Calculated properties

We ran r2SCAN on MgPuS2 (P-3m1) and found that its states at the Fermi level per eV per atom of its element (Pu 6d) is 0.017, its states at the Fermi level per eV per atom of its element (Pu 5f) is 0.36 and its states at the Fermi level per eV per atom of its element (S 3p) is 0.009.